## monoclinic ordered Ta5Si0.5Ge0.5 [C2/m, #12]
GGA-PBEsol results
mean distance from Ge to its 14 nearest neighbours: 2.979 Å
mean distance from Si to its 14 nearest neighbours: 2.973 Å